HfZrBr4Cl4 in P2 by PBE+D3(BJ) -> mixing enthalpy with respect to P2 HfZrCl8 and P2 HfZrBr8 0.301 meV atom⁻¹
HfZrBr7Cl in P1 by PBE+D3(BJ) -> mixing enthalpy with respect to P2 HfZrCl8 and P2 HfZrBr8 1.186 meV atom⁻¹